First-principles data

CaVSi₂O₆ (C2/c) by DFT-HSE06 (remark: without scattering by spins) → lattice thermal conductivity along the a axis at 300 K from the Boltzmann transport equation with HSE06 5.61 W/(m·K), κL along b at 300 K (BTE, HSE06) 5.63 W/(m·K), κL,c (300 K, BTE, HSE06) 9.93 W/(m·K), HSE06-BTE average κ_lat at 300 K with no isotope scattering 7.11 W/(m·K), phonon thermal conductivity in the direction of highest conductivity at 300 K from HSE06 Boltzmann transport calculations 10.05 W/(m·K)
MgBeGe₂As₄ (I4̄2m) by DFT-HSE06 → lattice thermal conductivity along the a axis at 300 K from the Boltzmann transport equation with HSE06 27.01 W/(m·K), κL along b at 300 K (BTE, HSE06) 27.01 W/(m·K), κL,c (300 K, BTE, HSE06) 21.67 W/(m·K), phonon mean free path at 50% cumulative lattice thermal conductivity at 300 K (BTE, HSE06) 232.8 nm, HSE06-BTE average κ_lat at 300 K with no isotope scattering 26.02 W/(m·K), proportion of heat-carrying phonon scattering due to 4-phonon interactions at 300 K (Peierls-Boltzmann equation, HSE06 hybrid functional) 9.0 %
Zn₂GaPN₄ (I4̄) by DFT-HSE06 → lattice thermal conductivity along the a axis at 300 K from the Boltzmann transport equation with HSE06 43.07 W/(m·K), κL along b at 300 K (BTE, HSE06) 43.07 W/(m·K), κL,c (300 K, BTE, HSE06) 43.92 W/(m·K), phonon mean free path at 50% cumulative lattice thermal conductivity at 300 K (BTE, HSE06) 293.3 nm, HSE06-BTE average κ_lat at 300 K with no isotope scattering 46.28 W/(m·K), proportion of heat-carrying phonon scattering due to 4-phonon interactions at 300 K (Peierls-Boltzmann equation, HSE06 hybrid functional) 3.4 %
stannite CuZn₂InS₄ (I4̄2m) by DFT-HSE06 → lattice thermal conductivity along the a axis at 300 K from the Boltzmann transport equation with HSE06 13.41 W/(m·K), κL along b at 300 K (BTE, HSE06) 13.41 W/(m·K), κL,c (300 K, BTE, HSE06) 13.53 W/(m·K), phonon mean free path at 50% cumulative lattice thermal conductivity at 300 K (BTE, HSE06) 265.6 nm, HSE06-BTE average κ_lat at 300 K with no isotope scattering 13.61 W/(m·K), proportion of heat-carrying phonon scattering due to 4-phonon interactions at 300 K (Peierls-Boltzmann equation, HSE06 hybrid functional) 16.7 %
calcium zirconium oxide Ca₂ZrO₄ (Pbam) by DFT-HSE06 → lattice thermal conductivity along the a axis at 300 K from the Boltzmann transport equation with HSE06 6.26 W/(m·K), κL along b at 300 K (BTE, HSE06) 6.03 W/(m·K), κL,c (300 K, BTE, HSE06) 12.89 W/(m·K), phonon mean free path at 50% cumulative lattice thermal conductivity at 300 K (BTE, HSE06) 22.2 nm, HSE06-BTE average κ_lat at 300 K with no isotope scattering 8.48 W/(m·K), proportion of heat-carrying phonon scattering due to 4-phonon interactions at 300 K (Peierls-Boltzmann equation, HSE06 hybrid functional) 6.4 %
YIn(PO₄)₂ (I4̄m2) by DFT-HSE06 → lattice thermal conductivity along the a axis at 300 K from the Boltzmann transport equation with HSE06 5.16 W/(m·K), κL along b at 300 K (BTE, HSE06) 5.16 W/(m·K), κL,c (300 K, BTE, HSE06) 7.06 W/(m·K), phonon mean free path at 50% cumulative lattice thermal conductivity at 300 K (BTE, HSE06) 20.1 nm, HSE06-BTE average κ_lat at 300 K with no isotope scattering 5.81 W/(m·K), proportion of heat-carrying phonon scattering due to 4-phonon interactions at 300 K (Peierls-Boltzmann equation, HSE06 hybrid functional) 8.1 %
CaZn(AsO4)(OH) (P212121) by DFT-HSE06 → lattice thermal conductivity along the a axis at 300 K from the Boltzmann transport equation with HSE06 1.49 W/(m·K), κL along b at 300 K (BTE, HSE06) 1.22 W/(m·K), κL,c (300 K, BTE, HSE06) 1.46 W/(m·K), phonon mean free path at 50% cumulative lattice thermal conductivity at 300 K (BTE, HSE06) 9.9 nm, HSE06-BTE average κ_lat at 300 K with no isotope scattering 1.40 W/(m·K), proportion of heat-carrying phonon scattering due to 4-phonon interactions at 300 K (Peierls-Boltzmann equation, HSE06 hybrid functional) 13.2 %
Al₄SiO₇ (Pmn2₁) by DFT-HSE06 → lattice thermal conductivity along the a axis at 300 K from the Boltzmann transport equation with HSE06 6.36 W/(m·K), κL along b at 300 K (BTE, HSE06) 9.70 W/(m·K), κL,c (300 K, BTE, HSE06) 7.35 W/(m·K), phonon mean free path at 50% cumulative lattice thermal conductivity at 300 K (BTE, HSE06) 36.3 nm, HSE06-BTE average κ_lat at 300 K with no isotope scattering 7.84 W/(m·K), proportion of heat-carrying phonon scattering due to 4-phonon interactions at 300 K (Peierls-Boltzmann equation, HSE06 hybrid functional) 12.8 %
Li₂SiS₃ (Cmc2₁) by DFT-HSE06 → lattice thermal conductivity along the a axis at 300 K from the Boltzmann transport equation with HSE06 5.02 W/(m·K), κL along b at 300 K (BTE, HSE06) 6.30 W/(m·K), κL,c (300 K, BTE, HSE06) 7.43 W/(m·K), phonon mean free path at 50% cumulative lattice thermal conductivity at 300 K (BTE, HSE06) 68.5 nm, HSE06-BTE average κ_lat at 300 K with no isotope scattering 6.31 W/(m·K), proportion of heat-carrying phonon scattering due to 4-phonon interactions at 300 K (Peierls-Boltzmann equation, HSE06 hybrid functional) 14.2 %
indium aluminum phosphide In₂AlP₃ (I4̄m2) by DFT-HSE06 → lattice thermal conductivity along the a axis at 300 K from the Boltzmann transport equation with HSE06 40.48 W/(m·K), κL along b at 300 K (BTE, HSE06) 40.48 W/(m·K), κL,c (300 K, BTE, HSE06) 28.60 W/(m·K), phonon mean free path at 50% cumulative lattice thermal conductivity at 300 K (BTE, HSE06) 591.0 nm, HSE06-BTE average κ_lat at 300 K with no isotope scattering 36.62 W/(m·K), proportion of heat-carrying phonon scattering due to 4-phonon interactions at 300 K (Peierls-Boltzmann equation, HSE06 hybrid functional) 10.3 %
copper magnesium indium sulfide Cu₂MgIn₂S₅ (Cm) by DFT-HSE06 → lattice thermal conductivity along the a axis at 300 K from the Boltzmann transport equation with HSE06 5.01 W/(m·K), κL along b at 300 K (BTE, HSE06) 6.09 W/(m·K), κL,c (300 K, BTE, HSE06) 5.22 W/(m·K), phonon mean free path at 50% cumulative lattice thermal conductivity at 300 K (BTE, HSE06) 156.0 nm, HSE06-BTE average κ_lat at 300 K with no isotope scattering 5.42 W/(m·K), proportion of heat-carrying phonon scattering due to 4-phonon interactions at 300 K (Peierls-Boltzmann equation, HSE06 hybrid functional) 17.0 %
half-Heusler TiPtSn by DFT-HSE06 → lattice thermal conductivity along the a axis at 300 K from the Boltzmann transport equation with HSE06 19.94 W/(m·K), κL along b at 300 K (BTE, HSE06) 19.94 W/(m·K), κL,c (300 K, BTE, HSE06) 19.94 W/(m·K), phonon mean free path at 50% cumulative lattice thermal conductivity at 300 K (BTE, HSE06) 138.8 nm, HSE06-BTE average κ_lat at 300 K with no isotope scattering 20.48 W/(m·K), proportion of heat-carrying phonon scattering due to 4-phonon interactions at 300 K (Peierls-Boltzmann equation, HSE06 hybrid functional) 4.0 %
CuGaSeS (I2₁2₁2₁) by DFT-HSE06 → lattice thermal conductivity along the a axis at 300 K from the Boltzmann transport equation with HSE06 6.32 W/(m·K), κL along b at 300 K (BTE, HSE06) 6.68 W/(m·K), κL,c (300 K, BTE, HSE06) 6.81 W/(m·K), phonon mean free path at 50% cumulative lattice thermal conductivity at 300 K (BTE, HSE06) 154.8 nm, HSE06-BTE average κ_lat at 300 K with no isotope scattering 6.65 W/(m·K), proportion of heat-carrying phonon scattering due to 4-phonon interactions at 300 K (Peierls-Boltzmann equation, HSE06 hybrid functional) 12.0 %
Hg2ZnTe3 (Cc) by DFT-HSE06 → lattice thermal conductivity along the a axis at 300 K from the Boltzmann transport equation with HSE06 1.34 W/(m·K), κL along b at 300 K (BTE, HSE06) 1.02 W/(m·K), κL,c (300 K, BTE, HSE06) 1.18 W/(m·K), phonon mean free path at 50% cumulative lattice thermal conductivity at 300 K (BTE, HSE06) 123.3 nm, HSE06-BTE average κ_lat at 300 K with no isotope scattering 1.18 W/(m·K), 4-phonon to total scattering rate ratio τ_4ph⁻¹/τ_tot⁻¹ for heat-carrying modes at 300 K (HSE06) 27.6 %
calcium zirconium vanadium oxide CaZrV₂O₈ (I4̄m2) by DFT-HSE06 → lattice thermal conductivity along the a axis at 300 K from the Boltzmann transport equation with HSE06 4.65 W/(m·K), κL along b at 300 K (BTE, HSE06) 4.65 W/(m·K), κL,c (300 K, BTE, HSE06) 6.45 W/(m·K), phonon mean free path at 50% cumulative lattice thermal conductivity at 300 K (BTE, HSE06) 13.6 nm, HSE06-BTE average κ_lat at 300 K with no isotope scattering 5.27 W/(m·K), proportion of heat-carrying phonon scattering due to 4-phonon interactions at 300 K (Peierls-Boltzmann equation, HSE06 hybrid functional) 8.4 %
aluminum tungsten oxide Al₂WO₆ (P4₂/mnm) by DFT-HSE06 → lattice thermal conductivity along the a axis at 300 K from the Boltzmann transport equation with HSE06 13.56 W/(m·K), κL along b at 300 K (BTE, HSE06) 13.56 W/(m·K), κL,c (300 K, BTE, HSE06) 11.19 W/(m·K), phonon mean free path at 50% cumulative lattice thermal conductivity at 300 K (BTE, HSE06) 55.8 nm, HSE06-BTE average κ_lat at 300 K with no isotope scattering 12.86 W/(m·K), proportion of heat-carrying phonon scattering due to 4-phonon interactions at 300 K (Peierls-Boltzmann equation, HSE06 hybrid functional) 3.4 %
thulium copper telluride TmCuTe₂ (R3̄m) by DFT-HSE06 → lattice thermal conductivity along the a axis at 300 K from the Boltzmann transport equation with HSE06 2.40 W/(m·K), κL along b at 300 K (BTE, HSE06) 2.40 W/(m·K), κL,c (300 K, BTE, HSE06) 2.74 W/(m·K), phonon mean free path at 50% cumulative lattice thermal conductivity at 300 K (BTE, HSE06) 41.4 nm, HSE06-BTE average κ_lat at 300 K with no isotope scattering 2.52 W/(m·K), proportion of heat-carrying phonon scattering due to 4-phonon interactions at 300 K (Peierls-Boltzmann equation, HSE06 hybrid functional) 22.0 %
bismuth oxide BiO₂ (C2/c) by DFT-HSE06 → lattice thermal conductivity along the a axis at 300 K from the Boltzmann transport equation with HSE06 4.34 W/(m·K), κL along b at 300 K (BTE, HSE06) 3.62 W/(m·K), κL,c (300 K, BTE, HSE06) 4.97 W/(m·K), phonon mean free path at 50% cumulative lattice thermal conductivity at 300 K (BTE, HSE06) 21.9 nm, HSE06-BTE average κ_lat at 300 K with no isotope scattering 4.19 W/(m·K), proportion of heat-carrying phonon scattering due to 4-phonon interactions at 300 K (Peierls-Boltzmann equation, HSE06 hybrid functional) 10.4 %
Zn₄MnSe₄S (Imm2) by DFT-HSE06 (remark: without scattering by spins) → lattice thermal conductivity along the a axis at 300 K from the Boltzmann transport equation with HSE06 13.76 W/(m·K), κL along b at 300 K (BTE, HSE06) 10.50 W/(m·K), κL,c (300 K, BTE, HSE06) 12.52 W/(m·K), HSE06-BTE average κ_lat at 300 K with no isotope scattering 12.65 W/(m·K), phonon thermal conductivity in the direction of highest conductivity at 300 K from HSE06 Boltzmann transport calculations 13.76 W/(m·K)
Zn4OSe3 (P-43m) by DFT-HSE06 → lattice thermal conductivity along the a axis at 300 K from the Boltzmann transport equation with HSE06 8.07 W/(m·K), κL along b at 300 K (BTE, HSE06) 8.07 W/(m·K), κL,c (300 K, BTE, HSE06) 8.07 W/(m·K), phonon mean free path at 50% cumulative lattice thermal conductivity at 300 K (BTE, HSE06) 70.3 nm, HSE06-BTE average κ_lat at 300 K with no isotope scattering 8.37 W/(m·K), proportion of heat-carrying phonon scattering due to 4-phonon interactions at 300 K (Peierls-Boltzmann equation, HSE06 hybrid functional) 16.5 %
LaRhSe3 (Pnma) by DFT-HSE06 → lattice thermal conductivity along the a axis at 300 K from the Boltzmann transport equation with HSE06 2.83 W/(m·K), κL along b at 300 K (BTE, HSE06) 7.60 W/(m·K), κL,c (300 K, BTE, HSE06) 2.14 W/(m·K), phonon mean free path at 50% cumulative lattice thermal conductivity at 300 K (BTE, HSE06) 23.9 nm, HSE06-BTE average κ_lat at 300 K with no isotope scattering 4.28 W/(m·K), proportion of heat-carrying phonon scattering due to 4-phonon interactions at 300 K (Peierls-Boltzmann equation, HSE06 hybrid functional) 7.1 %
chalcopyrite CdSnP₂ (I4̄2d) by DFT-HSE06 → lattice thermal conductivity along the a axis at 300 K from the Boltzmann transport equation with HSE06 19.39 W/(m·K), κL along b at 300 K (BTE, HSE06) 19.39 W/(m·K), κL,c (300 K, BTE, HSE06) 20.40 W/(m·K), phonon mean free path at 50% cumulative lattice thermal conductivity at 300 K (BTE, HSE06) 394.3 nm, HSE06-BTE average κ_lat at 300 K with no isotope scattering 20.64 W/(m·K), proportion of heat-carrying phonon scattering due to 4-phonon interactions at 300 K (Peierls-Boltzmann equation, HSE06 hybrid functional) 14.2 %; vs observed: thermal conductivity 14 W/(m K) (chalcopyrite, 300 K)
double perovskite Ca₂ScSbO₆ by DFT-HSE06 → lattice thermal conductivity along the a axis at 300 K from the Boltzmann transport equation with HSE06 6.53 W/(m·K), κL along b at 300 K (BTE, HSE06) 6.48 W/(m·K), κL,c (300 K, BTE, HSE06) 6.87 W/(m·K), phonon mean free path at 50% cumulative lattice thermal conductivity at 300 K (BTE, HSE06) 41.1 nm, HSE06-BTE average κ_lat at 300 K with no isotope scattering 6.72 W/(m·K), proportion of heat-carrying phonon scattering due to 4-phonon interactions at 300 K (Peierls-Boltzmann equation, HSE06 hybrid functional) 9.2 %
ordered Ga₀.₅Al₀.₅Sb (R3m) by DFT-HSE06 → lattice thermal conductivity along the a axis at 300 K from the Boltzmann transport equation with HSE06 44.12 W/(m·K), κL along b at 300 K (BTE, HSE06) 44.12 W/(m·K), κL,c (300 K, BTE, HSE06) 41.80 W/(m·K), phonon mean free path at 50% cumulative lattice thermal conductivity at 300 K (BTE, HSE06) 1006.5 nm, HSE06-BTE average κ_lat at 300 K with no isotope scattering 44.32 W/(m·K), proportion of heat-carrying phonon scattering due to 4-phonon interactions at 300 K (Peierls-Boltzmann equation, HSE06 hybrid functional) 17.0 %